| Formula | Space group | System | Functional | Remark | Mean electron effective mass [electron masses] | observed |
|---|---|---|---|---|---|---|
| C6HF5O | Cc | -3% uniaxial strain along [100], other dimensions held | r²SCAN+D3(BJ) | - | 0.64 | - |
| C5H5NO | P41212 | - | rVV10 | doubtful | 3.97 | - |
| thortveitite (Sc2Si2O7) | C2/m | at 3 GPa | vdW-DF-cx | - | 1.99 | - |
| CdZnTe2 | P-4m2 | +3% uniaxial strain along [110], other dimensions held | DFT (PBEsol) | - | 0.06 | - |
| C14H8O2 | P21/c | at 1 GPa | DFT (r2SCAN) | - | 2.69 | - |
| COS | R3m | +1% biaxial strain in the (10-10) plane | r²SCAN+rVV10 | - | 1.58 | - |
| Al3B2P5 | I-4m2 | on the lattice of Al3B2As5 | DFT (PBEsol) | - | 0.39 | - |
| 3R-CuAlO2 | - | +1% uniaxial strain along [0001] | DFT (PBEsol) | - | 0.65 | - |
| pyrochlore Ca2Ta2O7 | - | -1% uniaxial strain along [110] | DFT (r2SCAN) | - | 0.70 | - |
| CsKI2O6 | Pm | +1.5% biaxial strain in the (001) plane, other dimensions held | vdW-DF-cx | - | 0.65 | - |
| Ag4Ge2S4TeSe | Cm | -2% biaxial strain in the (001) plane | DFT (PBEsol) | doubtful: the gap is so narrow that the bands may be inverted | 0.08 | - |
| C3H9BrSn | P21/m | - | r²SCAN+D3(BJ) | - | 0.57 | - |
| SnSeO | P31 | +0.5% biaxial strain in the (0001) plane | DFT (r2SCAN) | - | 0.29 | - |
| SrPbW2Se8 | I-4 | - | r²SCAN+rVV10 | doubtful | 1.62 | - |
| 8H-SiC | P63mc | -2.4% biaxial strain in the (11-20) plane | DFT (r2SCAN) | - | 0.38 | unstrained SiC (alpha, wurtzite, P63mc): electron mass 0.6 m_e (300 K) |
| InSnS3 | C2/m | on the lattice of InGeS3 | vdW-DF-cx | - | 0.27 | - |